Calculated properties

[r2SCAN] Ag₃TeS (P1̄): bulk modulus = 30 GPa
[r2SCAN] CaMg15Nb32O96 (C2): ρ = 4.95 g/cm^3, E_hull (compound itself excluded from the hull) = 4 meV per atom, E_coh per atom = 6.51 eV atom⁻¹
[r2SCAN] cristobalite-type PON (101) (I2₁2₁2₁): specific surface energy = 1.26 J m-2
[r2SCAN] ZnIrZr₂ (P2₁/m): volume per atom = 18.7 Å³/atom
[r2SCAN+rVV10] Cu₄S₃I (Pmn2₁): ρ = 5.18 g/cm^3, E_hull (compound itself excluded from the hull) = 25 meV per atom, E_coh per atom = 3.65 eV atom⁻¹, Fermi-level density of states = 0.74 per eV per atom
[r2SCAN] Mo₁₅Li₃Se₁₉ (P2₁/m): net magnetization = 0.00 Bohr magnetons per atom
[HSE06+D3] NSF₃ (Pnma): computed band gap = 6.37 eV
[r2SCAN] antiperovskite Mn3ZnN (Pm-3m): E_form = -0.36 eV atom⁻¹